Simulation summary

[optB88-vdW//rev-vdW-DF2] atomic nitrogen adsorbed on the Rh(111) surface with 1.9 preadsorbed acetylacetonate ligands per nm², 1.57 nm² cell, acac: acetylacetonate (remark: the same calculation in rev-vdW-DF2 missed its lab check on clean surfaces): E_f (vs. NH3(g), H2(g)) = 0.35 eV
[r²SCAN] Zn on Hf's site near the interface of amorphous HfO2 on amorphous InGaZn4O7, 1.9 Å into the amorphous HfO2 from interface 2, at a site bonded to 8 O, Fermi level at the VBM of amorphous InGaZn4O7, against hcp Zn and hcp Hf (remark: one site in one model; includes a wider rearrangement of the stack; not checked against measurements): formation energy of the -2 charge state = 10.60 eV
[r2SCAN+rVV10//rev-vdW-DF2] Ru(Me-amd)(CO) adsorbed on Ru(10-15) precovered with 11.8 O per nm², 1.35 nm² cell, Me-amd: N,N'-dimethylacetamidinate (remark: the same calculation in rev-vdW-DF2 missed its lab check on clean surfaces; the search may have missed a lower arrangement of the layer): formation energy w.r.t. Ru(s) + CH4(g) + NH3(g) + H2O(g) + H2(g) = 6.40 eV
[optB88-vdW//rev-vdW-DF2] SiHBr2* on tetragonal MoSi2(110) (Mo/Si termination) (remark: the same calculation in rev-vdW-DF2 missed its lab check; some starts fell apart, so it may be short-lived): formation energy relative to HBr(g), SiH4(g) and H2(g) = -3.48 eV
[optB88-vdW//rev-vdW-DF2] surface-bound CH3N(CH)CH2 on aluminum-terminated NiAl(100) (remark: the same calculation in rev-vdW-DF2 missed its lab check): formation energy relative to CH4(g), NH3(g) and H2(g) = 1.45 eV
[r2SCAN+rVV10//rev-vdW-DF2] Ru(CO)2 adsorbed on Ru/Si-terminated CsCl-type RuSi(110) precovered with 8.2 SiCl per nm², 0.97 nm² cell (remark: the same calculation in rev-vdW-DF2 missed its lab check on clean surfaces; the surface itself rearranges; the layer rearranges into a higher form than its reference, and a lower one may exist; the layer has a lower arrangement that the search missed; the search may have missed a lower arrangement of the layer; the layer is metastable): formation energy referenced to solid Ru and gas-phase CH4, H2O and H2 = 4.39 eV, weakening of adsorption relative to the clean surface (positive if weaker) = 0.92 eV
[r²SCAN] interstitial H near the Si2N2O/Si(001) interface, interface 2, depth 0.1 Å (a-Si2N2O), coordinated by 1 N at charge +1 and by 1 Si at charge -1, EF = Si VBM, H2 reference molecules (remark: one site in one model; its depth differs with its charge; not checked against measurements): formation energy of the +1 charge state = -0.02 eV, formation energy of the -1 charge state = 1.30 eV
[RPBE//rev-vdW-DF2] AlH(CH3) on Al/Sc-terminated Al3Sc(111) with preadsorbed Cp (3.0 nm⁻²), cell cross-section 2.03 nm^2 (remark: the same calculation in rev-vdW-DF2 missed its lab check on clean surfaces; the surface itself rearranges; may include a further rebuilding of the surface): ΔE_form with Al(s) and CH4(g) as reference states = 0.44 eV
[HISS] amorphous indium silicon oxide (In:Si = 5:1 in atomic ratio) with interstitial hydrogen, site-averaged, Fermi level at the conduction band minimum (n-type limit), ½H2 reference (remark: a learned potential made the glass; not checked against measurements; some of its traps are shallow in r2SCAN, and may ionise in a larger cell): energy required to form the defect in charge state -1 = 0.20 eV
[rev-vdW-DF2] Al(N(CH3)2)(C2H5) adsorbed on the aluminum-terminated (110) face of D0₂₃-type ZrAl3 (remark: this method missed its lab check): formation energy referenced to solid Al and gas-phase CH4, NH3 and H2 = 1.19 eV
[HSE] V_O in amorphous In-Ge-O (In:Ge = 5:1 at. ratio), O site with 2 In + 1 Ge neighbours, averaged over 6 sites, EF = CBM, ½O2 reference (remark: a learned potential made the glass; not checked against measurements; some of its traps are shallow in r2SCAN, and may ionise in a larger cell; at some sites another trap is over 1 eV lower): energy required to form the defect in charge state 0 = 2.96 eV
[RPBE//rev-vdW-DF2] H* on Si-terminated tetragonal WSi2(112) pre-covered with 4.0 N(CH3)2 nm⁻², cell cross-section 1.24 nm^2 (remark: the same calculation in rev-vdW-DF2 missed its lab check on clean surfaces): energy of formation from H2(g) = -0.37 eV, weakening of adsorption relative to the clean surface (positive if weaker) = 0.15 eV
[r2SCAN+rVV10//rev-vdW-DF2] CH3O on Ir(211) with 12.8 preadsorbed F atoms per nm², cell cross-section 1.09 nm^2 (remark: the same calculation in rev-vdW-DF2 missed its lab check on clean surfaces; the layer rearranges into a higher form than its reference, and a lower one may exist): formation energy relative to CH4(g), H2O(g) and H2(g) = 0.92 eV, weakening of adsorption relative to the clean surface (positive if weaker) = 0.71 eV
[optB88-vdW//rev-vdW-DF2] SiH3 on the Si-terminated (110) surface of Mo3Si precovered with 17.7 Mo/nm², cell cross-section 1.35 nm^2 (remark: the same calculation in rev-vdW-DF2 missed its lab check on clean surfaces; an adsorbed state may be short-lived): E_f (vs. SiH4(g), H2(g)) = -1.19 eV, weakening of adsorption relative to the clean surface (positive if weaker) = -0.20 eV
[HSE06 (relaxed in HSE06)] single hydrogen atom at an oxygen vacancy site in amorphous In-Al-Zn oxide, cation ratio In:Al:Zn = 3:1:2, averaged across sites, EF at the CBM, relative to half the O2 and half the H2 energies (remark: a learned potential made the glass; not checked against measurements; some of its traps are shallow in r2SCAN, and may ionise in a larger cell; at some sites another trap is over 1 eV lower): energy required to form the defect in charge state -1 = 4.37 eV
[HSE] interstitial H near the interface of GeO2 on Ge(001), 5.0 Å into the amorphous GeO2 from interface 1, bonded to 1 O at charge +1, bonded to 1 O at charge -1, Fermi level at the VBM of Ge, against H2 molecules (remark: one site in one model; the H stays a proton, with its electrons on the stack's own atoms; not converged with the cell's size; not checked against measurements): formation energy of the 0 charge state = 0.39 eV
[r²SCAN] amorphous gallium zinc oxide (Ga:Zn = 5:1 in atomic ratio) with interstitial fluorine, site where it relaxes to a fluoride ion in the -1 charge state, F coordinated to Ga (1.96 Å) and Zn (2.23 Å), Fermi level at the CBM, relative to ½F2 (remark: a learned potential made the glass; not checked against measurements; one site in one model): energy required to form the defect in charge state -1 = -3.81 eV
[r2SCAN+rVV10//rev-vdW-DF2] Ni(CH3N(CH3)CH2C(CH3)O)(dmap) adsorbed on Al-terminated Ni2Al3(10-11), dmap: 1-dimethylamino-2-propoxide (remark: the same calculation in rev-vdW-DF2 missed its lab check; a bond is so stretched that an adsorbate may be little more than its pieces): formation energy w.r.t. Ni(s) + CH4(g) + H2O(g) + NH3(g) + H2(g) = 6.06 eV
[HSE] interstitial H near the interface of pseudomorphic In0.5Ga0.5P on GaAs(001), 4.2 Å into the GaAs from interface 1, bonded to 1 As + 1 Ga at charge +1, bonded to 1 Ga at charge -1, Fermi level at the VBM of GaAs, against H2 molecules (remark: one site in one model; its depth differs with its charge; not checked against measurements): formation energy of the -1 charge state = 2.43 eV
[HSE] an O vacancy in amorphous In-Mg-Zn oxide (In:Mg:Zn = 3:1:2), mean over sites, Fermi level at the conduction band minimum, against ½O2 (remark: a learned potential made the glass; not checked against measurements; some of its traps are shallow in r2SCAN, and may ionise in a larger cell): energy required to form the defect in charge state 0 = 3.19 eV
[r2SCAN+rVV10//rev-vdW-DF2] SiH2C(CH3)(NCH3)2/NiSi(010) (Ni/Si-terminated, axis convention b < a < c) (remark: the same calculation in rev-vdW-DF2 missed its lab check): formation energy ΔEf with respect to gaseous CH4, NH3, SiH4 and H2 = 2.12 eV
[r²SCAN] N_O defect near the interface of SiO2 with the polar faces of GaN, 1.3 Å into the amorphous SiO2 from interface 1, the Ga face, (0001), of GaN against SiO2, at a site bonded to 1 Ga + 1 Si, Fermi level at the VBM of GaN, against N2 molecules and O2 molecules (remark: one site in one model; includes a wider rearrangement of the stack; not checked against measurements): formation energy of the +2 charge state = 4.44 eV
[r²SCAN] interstitial H near the interface of amorphous HfO2 on amorphous SiO2, 0.8 Å into the amorphous HfO2 from interface 1, bonded to 1 O at charge +1, bonded to 2 Hf at charge -1, Fermi level at the VBM of amorphous HfO2, against H2 molecules (remark: one site in one model; the H stays a proton, with its electrons on the stack's own atoms; not checked against measurements): formation energy of the 0 charge state = 1.91 eV
[HSE] O_i in low-density a-InGaZnO4 (ρ = 4.75 g/cm³), at a site where it rests at charge 0 as a peroxide ion, with O bonded to Ga at 1.91 Å, In at 2.21 Å, and O bonded to Zn at 2.06 Å, In at 2.22 Å, Fermi level at the conduction band minimum, against ½O2 (remark: a learned potential made the glass; not checked against measurements, and a related check on crystals missed; one site in one model; a lower form exists): energy required to form the defect in charge state 0 = 0.83 eV
[r²SCAN] H interstitial at the SiO2/Si0.5Ge0.5(001) interface (Si0.5Ge0.5 strained to Si), 5.4 Å into the amorphous SiO2 from interface 1, bonded to 1 O at charge +1, bonded to 1 Si at charge -1, Fermi level at the VBM of Si0.5Ge0.5, against H2 molecules (remark: one site in one model; its depth differs with its charge; not checked against measurements): formation energy of the +1 charge state = 1.62 eV, formation energy of the -1 charge state = 1.90 eV
[rev-vdW-DF2] IrCl adsorbed on Al/Ir-terminated IrAl(110) precovered with 3.9 I per nm², 1.02 nm² cell (remark: this method missed its lab check on clean surfaces): formation energy referenced to solid Ir and gas-phase HCl and H2 = 0.44 eV, weakening of adsorption relative to the clean surface (positive if weaker) = 0.30 eV
[HSE] substitutional F at the O site in a-InGaZnO with In:Ga:Zn = 2:3:1, mean of 7 sites, defect anion surrounded by 1 In and 1 Ga, Fermi energy at the conduction band edge, with respect to 1/2 F2 and 1/2 O2 (remark: a learned potential made the glass; not checked against measurements; some of its traps are shallow in r2SCAN, and may ionise in a larger cell): energy required to form the defect in charge state -1 = 0.77 eV
[rev-vdW-DF2] CH3N(CH3)CH2CH adsorbed on Co/Si-terminated CoSi2(110) (remark: this method missed its lab check): formation energy relative to CH4(g), NH3(g) and H2(g) = 2.64 eV
[optB88-vdW//rev-vdW-DF2] NH2 adsorbed on Mo(110) precovered with 2.3 acac per nm², 1.75 nm² cell, acac: acetylacetonate (remark: the same calculation in rev-vdW-DF2 missed its lab check on clean surfaces; the layer rearranges into a lower form than its reference): E_f (vs. NH3(g), H2(g)) = -1.09 eV
[rev-vdW-DF2] CHC adsorbed on Al/Cu-terminated θ-CuAl2(101) (remark: this method missed its lab check): E_f (vs. CH4(g), H2(g)) = 3.43 eV
[RPBE//rev-vdW-DF2] oxygen adatom on Si-terminated IrSi(011) (lattice axes b < a < c) bearing 15.3 preadsorbed Si atoms per square nanometre, cell cross-section 1.57 nm^2 (remark: the same calculation in rev-vdW-DF2 missed its lab check on clean surfaces; the layer is metastable): E_f (vs. H2O(g), H2(g)) = -1.12 eV, weakening of adsorption relative to the clean surface (positive if weaker) = -1.59 eV
[HSE] extra Zn atom at an interstitial site near the amorphous Al2O3/amorphous InGaZn4O7 interface, 4.0 Å into the amorphous Al2O3 from interface 1, bonded to 5 O at charge +2, Fermi level at the VBM of amorphous InGaZn4O7, against hcp Zn (remark: one site in one model; not converged with the cell's size; a hybrid's energy for a metal is a doubtful reference; not checked against measurements): formation energy of the +2 charge state = -4.97 eV